Computed values

* amorphous In2O3, In atom (bonded to 4 O and 1 H; to 5 O without the defect; 2.39 Å from the defect) at an O vacancy holding two H (charge +2; as one H on metal and a hydroxyl; the missing O was bonded to 4 In; nearest metals In at 2.0 Å, In at 2.3 Å, In at 2.4 Å, In at 2.9 Å and In at 4.0 Å): HSE06 on r2SCAN geometries (remark: such values missed their lab check, which had only other elements; a learned potential made the glass) quadrupole coupling constant C_Q of ¹¹⁵In -190 MHz
* amorphous In-Zn-O with In:Zn = 2:1, In atom (bonded to 6 O; 3.86 Å from the defect) at interstitial H (charge -1; as a hydroxyl; nearest metals In at 2.4 Å, In at 2.5 Å, In at 2.6 Å, Zn at 2.6 Å and In at 2.9 Å): r2SCAN (remark: such values missed their lab check, which had only other elements; a learned potential made the glass; the structure isn't a minimum in HSE06; it may ionize in a larger cell; metals trap two of the electrons, and in HSE06 such forms are almost never as stable as charge +1; includes a lasting rearrangement of the glass) quadrupole coupling constant C_Q of ¹¹⁵In -274 MHz, EFG tensor asymmetry 0.38
* amorphous InGaZnO_x (In/Ga/Zn molar ratio 1/3/2), In atom (bonded to 6 O; to 5 O without the defect; 2.75 Å from the defect) at interstitial H (charge -1; as a hydroxyl; nearest metals Ga at 2.4 Å, Ga at 2.7 Å, Ga at 2.7 Å, In at 2.7 Å and In at 2.8 Å): LAK on r2SCAN geometries (remark: such values missed their lab check, which had only other elements; a learned potential made the glass; metals trap two of the electrons, and in HSE06 such forms are almost never as stable as charge +1) quadrupole coupling constant C_Q of ¹¹⁵In 229 MHz
* amorphous InGaZnO_x (In/Ga/Zn molar ratio 2/1/3), In atom (bonded to 6 O; 3.98 Å from the defect) at an O vacancy holding one H (charge -1; as H on metal; the missing O was bonded to 2 In and 1 Ga; nearest metals In at 1.9 Å, Ga at 1.9 Å, In at 2.4 Å, Zn at 2.6 Å and Zn at 3.3 Å): LAK on r2SCAN geometries (remark: such values missed their lab check, which had only other elements; a learned potential made the glass; it may ionize in a larger cell; metals trap two of the electrons, and in HSE06 such forms are almost never as stable as charge +1; the sign means little, as η is near 1) quadrupole coupling constant C_Q of ¹¹⁵In -326 MHz
* amorphous InGaZnO_x (In/Ga/Zn molar ratio 10/1/1), In atom (bonded to 6 O; 3.53 Å from the defect) at an O vacancy holding two H (charge 0; as two H on metals; the missing O was bonded to 2 Ga and 1 Zn; nearest metals Ga at 1.6 Å, Ga at 2.1 Å, Zn at 2.1 Å, Ga at 3.2 Å and In at 3.5 Å): LAK on r2SCAN geometries (remark: such values missed their lab check, which had only other elements; a learned potential made the glass; includes a lasting rearrangement of the glass; the sign means little, as η is near 1) quadrupole coupling constant C_Q of ¹¹⁵In 219 MHz
* amorphous In-Zn-O with In:Zn = 1:2, In atom (bonded to 5 O; 3.71 Å from the defect) at an O vacancy holding two H (charge 0; as two H on metals; the missing O was bonded to 2 In and 1 Zn; nearest metals Zn at 1.8 Å, In at 1.9 Å, In at 2.4 Å, In at 3.1 Å and Zn at 3.6 Å): LAK on r2SCAN geometries (remark: such values missed their lab check, which had only other elements; a learned potential made the glass) quadrupole coupling constant C_Q of ¹¹⁵In 146 MHz
* amorphous In-Ga-Zn oxide (In:Ga:Zn = 1:3:6), In atom (bonded to 5 O at 2.09 to 2.21 Å), defect-free, quenched sample 8: r2SCAN (remark: such values missed their lab check, which had only other elements; a learned potential made the glass; the sign means little, as η is near 1) quadrupole coupling constant C_Q of ¹¹⁵In 194 MHz, EFG tensor asymmetry 0.99
* amorphous InGaZnO_x (In/Ga/Zn molar ratio 4/1/1), In atom (with a share of the trapped electrons; neighbours O at 2.06, 2.20, 2.25 and 2.38 Å; nearest metal In at 2.92 Å; 1.62 Å from the defect) at an O vacancy with one H 4.1 Å away (charge -1; as H on metal; the missing O was bonded to 3 In and 1 Ga; the metals nearest to the vacant site are In at 1.6 Å, In at 1.7 Å, In at 2.5 Å, In at 3.3 Å and In at 3.4 Å): LAK on r2SCAN geometries (remark: such values missed their lab check, which had only other elements; a learned potential made the glass; it may ionize in a larger cell; metals trap two of the electrons, and in HSE06 such forms are almost never as stable as charge +1) quadrupole coupling constant C_Q of ¹¹⁵In -279 MHz, EFG tensor asymmetry 0.34
* amorphous In-Zn-O with In:Zn = 1:3, In atom (bonded to 5 O and 1 H; to 6 O without the defect; 2.20 Å from the defect) at an O vacancy holding one H (charge +1; as H on metal; the missing O was bonded to 1 In and 3 Zn; nearest metals Zn at 1.7 Å, Zn at 2.2 Å, In at 2.2 Å, Zn at 2.5 Å and Zn at 3.2 Å): r2SCAN (remark: such values missed their lab check, which had only other elements; a learned potential made the glass; the sign means little, as η is near 1) quadrupole coupling constant C_Q of ¹¹⁵In 223 MHz, EFG tensor asymmetry 0.97
* amorphous InGaZnO_x (In/Ga/Zn molar ratio 5/1/6), In atom (bonded to 5 O; 3.92 Å from the defect) at interstitial H (charge +1; as a hydroxyl; nearest metals Zn at 2.4 Å, Zn at 2.4 Å, In at 2.6 Å, Ga at 2.7 Å and In at 2.9 Å): LAK on r2SCAN geometries (remark: such values missed their lab check, which had only other elements; a learned potential made the glass) quadrupole coupling constant C_Q of ¹¹⁵In -159 MHz
* a-InGaZnO4 obtained at a quenching rate of 270 K ps⁻¹, In atom (bonded to 6 O; 3.20 Å from the defect) at an O vacancy with one H 4.0 Å away (charge +1; as H on metal; the missing O was bonded to 1 In and 2 Zn; the metals nearest to the vacant site are Zn at 1.8 Å, In at 2.2 Å, Zn at 2.3 Å, In at 2.8 Å and Ga at 3.1 Å): LAK on r2SCAN geometries (remark: such values missed their lab check, which had only other elements; a learned potential made the glass; includes a lasting rearrangement of the glass) quadrupole coupling constant C_Q of ¹¹⁵In -109 MHz
* amorphous InGaZnO_x (In/Ga/Zn molar ratio 2/1/1), In atom (bonded to 5 O; 3.90 Å from the defect) at an O vacancy with one H 2.1 Å away (charge -1; as H on metal; the missing O was bonded to 2 Ga and 1 Zn; the metals nearest to the vacant site are Ga at 1.6 Å, Zn at 1.9 Å, Ga at 1.9 Å, Ga at 2.7 Å and Zn at 3.4 Å): LAK on r2SCAN geometries (remark: such values missed their lab check, which had only other elements; a learned potential made the glass; it may ionize in a larger cell; metals trap two of the electrons, and in HSE06 such forms are almost never as stable as charge +1) quadrupole coupling constant C_Q of ¹¹⁵In -164 MHz